Calculated properties

Task: estimate the DFT-LDA result for bct In(100) (3.8 Å thick) (remark: doubtful).
Answer: near-Fermi-level density of states (DOS, window half-width ≈ 0.2 eV) 0.501 states/eV per atom

Q: What does r²SCAN give for the (110) surface of B2 NiMn (Pm-3m) (4.1 Å film)?
A: The near-Fermi-level density of states (DOS, window half-width ≈ 0.2 eV) is 0.479 states/eV per atom, the spin polarisation near the Fermi level is -32.37 % and the largest local spin magnetic moment μ_spin is 3.931 Bohr magnetons.

Q: What does DFT-LDA give for Ta2VC3(110) (I4/mmm, no. 139) (8.8 Å thick)?
A: The near-Fermi-level density of states (DOS, window half-width ≈ 0.2 eV) is 0.479 states/eV per atom.

Q: What does GGA-PBEsol give for CoNiAl2(001) (P2_1, no. 4) (9.1 Å thick)?
A: The near-Fermi-level density of states (DOS, window half-width ≈ 0.2 eV) is 0.639 states/eV per atom.

Task: estimate the DFT-LDA result for Ge4Si3C(010) (Cm, no. 8) (5.6 Å thick).
Answer: near-Fermi-level density of states (DOS, window half-width ≈ 0.2 eV) 0.132 states/eV per atom

Q: What does GGA-PBE give for B2 RhAl(110) (Pm-3m, no. 221) (6.4 Å thick)?
A: The near-Fermi-level density of states (DOS, window half-width ≈ 0.2 eV) is 0.476 states/eV per atom.

Task: estimate the GGA-PBEsol result for a (0001) surface slab of Mo3Sn (≈9 Å thick, Sn → Ga substitution at the outermost Sn sites).
Answer: near-Fermi-level density of states (DOS, window half-width ≈ 0.2 eV) 0.729 states/eV per atom

Task: estimate the WC result for the (101) facet of khatyrkite (Al2Cu) (7.6 Å thick).
Answer: near-Fermi-level density of states (DOS, window half-width ≈ 0.2 eV) 0.376 states/eV per atom

Q: What does GGA-PBEsol give for the (110) surface of CoNiSi2 (Pmm2) (4.3 Å film)?
A: The near-Fermi-level density of states (DOS, window half-width ≈ 0.2 eV) is 0.747 states/eV per atom and the largest local spin magnetic moment μ_spin is 0.000 Bohr magnetons.

Q: What does PBE+SOC give for Pt(001) (3.9 Å thick)?
A: The near-Fermi-level density of states (DOS, window half-width ≈ 0.2 eV) is 1.696 states/eV per atom.

Q: What does GGA-PBE give for PdNiSi2(010) (Pmc2_1, no. 26) (5.8 Å thick)?
A: The near-Fermi-level density of states (DOS, window half-width ≈ 0.2 eV) is 0.542 states/eV per atom.

Q: What does GGA-PBE give for fcc Zr(001) (4.5 Å thick)?
A: The near-Fermi-level density of states (DOS, window half-width ≈ 0.2 eV) is 1.471 states/eV per atom.

Q: What does GGA-PBE give for BaSi2(11-20) (P6/mmm, no. 191) (16.4 Å thick) (remark: doubtful)?
A: The near-Fermi-level density of states (DOS, window half-width ≈ 0.2 eV) is 0.406 states/eV per atom.

Q: What does GGA-PBEsol give for MgPb3 (P-6m2, no. 187)?
A: The near-Fermi-level density of states (DOS, window half-width ≈ 0.2 eV) is 0.491 states/eV per atom and the mean Fermi speed is 10.70 10⁵ m/s.

Task: estimate the GGA-PBE result for a (100) film of ScAg2 (about 7 Å thick, with Au for the outermost Ag).
Answer: near-Fermi-level density of states (DOS, window half-width ≈ 0.2 eV) 0.769 states/eV per atom

Task: estimate the r²SCAN result for ThGaSi(100) (I-4m2, no. 119) (4.2 Å thick) (remark: doubtful).
Answer: near-Fermi-level density of states (DOS, window half-width ≈ 0.2 eV) 0.256 states/eV per atom

Q: What does optB88-vdW give for W (Im-3m)?
A: The near-Fermi-level density of states (DOS, window half-width ≈ 0.2 eV) is 0.478 states/eV per atom and the mean Fermi speed is 7.946 10⁵ m/s.

Task: estimate the GGA-PBE result for hcp Au(0001) (21.9 Å thick).
Answer: near-Fermi-level density of states (DOS, window half-width ≈ 0.2 eV) 0.320 states/eV per atom

Q: What does GGA-PBE give for a (001) surface slab of HfGe2 (≈9 Å thick, Hf → Nb substitution at the outermost Hf sites)?
A: The near-Fermi-level density of states (DOS, window half-width ≈ 0.2 eV) is 0.374 states/eV per atom.

Task: estimate the RPBE result for IrO2(110) (P4_2/mnm, no. 136) (12.8 Å thick).
Answer: near-Fermi-level density of states (DOS, window half-width ≈ 0.2 eV) 0.643 states/eV per atom

Q: What does GGA-PBEsol give for ordered Ta0.5Nb0.5Al3(010) (C2/m, no. 12) (3.8 Å thick)?
A: The near-Fermi-level density of states (DOS, window half-width ≈ 0.2 eV) is 1.006 states/eV per atom.

Task: estimate the r²SCAN result for AuCuSnBi (P3m1, no. 156).
Answer: near-Fermi-level density of states (DOS, window half-width ≈ 0.2 eV) 0.420 states/eV per atom

Task: estimate the PW91 result for Ag2In(11-20) (R-3m, no. 166) (7.8 Å thick).
Answer: near-Fermi-level density of states (DOS, window half-width ≈ 0.2 eV) 0.331 states/eV per atom

Task: estimate the r²SCAN result for Ir.
Answer: near-Fermi-level density of states (DOS, window half-width ≈ 0.2 eV) 0.888 states/eV per atom and mean Fermi speed 8.114 10⁵ m/s